tetragonal AgCu₅P (P4/mmm), -1.2% biaxial strain in the (100) plane
functional: vdW-DF2
density of states within about 0.2 eV of the Fermi level: 0.332 states/eV per atom
energy relative to the unstrained cell: 1.376 meV/atom
mean in-plane stress, positive in tension: -1.311 GPa

cubic AuIn₂ (Fm3̄m)
functional: PBEsol
density of states within about 0.2 eV of the Fermi level: 0.343 states/eV per atom
mean Fermi velocity: 11.60 10⁵ m/s

tetragonal Ru₂RhAl (P4/mmm)
functional: LDA
density of states within about 0.2 eV of the Fermi level: 1.224 states/eV per atom
mean Fermi velocity: 3.025 10⁵ m/s
shear modulus (Hill average): 86.06 GPa
Young's modulus (Hill average): 233.4 GPa
elastic constant C11: 471.3 GPa
elastic constant C12: 103.9 GPa

orthorhombic MoPtAu (Cmmm)
functional: r2SCAN
density of states within about 0.2 eV of the Fermi level: 0.666 states/eV per atom
shear modulus (Hill average): 76.75 GPa
Young's modulus (Hill average): 206.6 GPa
Poisson's ratio (Hill average): 0.346
longitudinal speed of sound in a polycrystal: 4.386 km/s
transverse speed of sound in a polycrystal: 2.128 km/s

tetragonal InGaBi₂ (P4̄m2)
functional: LAK
density of states within about 0.2 eV of the Fermi level: 0.102 states/eV per atom

orthorhombic WTiTe₄ (Cmm2)
functional: vdW-DF
density of states within about 0.2 eV of the Fermi level: 0.622 states/eV per atom

monoclinic PtPdSi₂ (P2₁/m), -3% biaxial strain in the (100) plane
functional: PBEsol
density of states within about 0.2 eV of the Fermi level: 0.248 states/eV per atom
energy relative to the unstrained cell: 24.75 meV/atom
mean in-plane stress, positive in tension: -8.764 GPa

orthorhombic CoPtCuAl₃ (Pmm2)
functional: WC
density of states within about 0.2 eV of the Fermi level: 0.879 states/eV per atom
spin polarisation near the Fermi level: -60.04 %
largest spin moment on one atom: 1.330 μB

tetragonal W₆PtRh (P4/mmm), +2% uniaxial strain along [001]
functional: PBEsol
density of states within about 0.2 eV of the Fermi level: 0.885 states/eV per atom
energy relative to the unstrained cell: 3.724 meV/atom
uniaxial stress, positive in tension: 3.884 GPa

La2FeIr4Sn3 (P-4m2)
functional: HSE06
density of states within about 0.2 eV of the Fermi level: 0.508 states/eV per atom
spin polarisation near the Fermi level: -21.47 %
largest spin moment on one atom: 3.456 μB

tetragonal Hf₂RuGe₂ (P4/mbm)
functional: HSE12
density of states within about 0.2 eV of the Fermi level: 0.209 states/eV per atom

BaPd2AsSb (I4/mmm)
functional: LAK
density of states within about 0.2 eV of the Fermi level: 0.379 states/eV per atom

hexagonal Zr₆SiAs₂ (P6̄2m)
functional: PBEsol
density of states within about 0.2 eV of the Fermi level: 0.356 states/eV per atom
shear modulus (Hill average): 74.42 GPa
Young's modulus (Hill average): 189.2 GPa
elastic constant C11: 237.3 GPa
elastic constant C12: 101.8 GPa
elastic constant C13: 87.18 GPa

L12 Fe3Pt (Pm-3m)
functional: LAK
density of states within about 0.2 eV of the Fermi level: 0.882 states/eV per atom
mean Fermi velocity: 3.163 10⁵ m/s
spin polarisation near the Fermi level: -80.06 %
largest spin moment on one atom: 3.144 μB
observed: ordered moment 2.7 μB (ordered fcc, for Fe)

monoclinic ZrTi₂PdSi₄ (Pm), +2.4% biaxial strain in the (010) plane, other dimensions held
functional: AM05
density of states within about 0.2 eV of the Fermi level: 0.482 states/eV per atom

B2 CuZr, +4.5% uniaxial strain along [111], other dimensions held
functional: PBEsol
density of states within about 0.2 eV of the Fermi level: 1.419 states/eV per atom
mean Fermi velocity: 2.882 10⁵ m/s
energy relative to the unstrained cell: 17.62 meV/atom
uniaxial stress, positive in tension: 7.277 GPa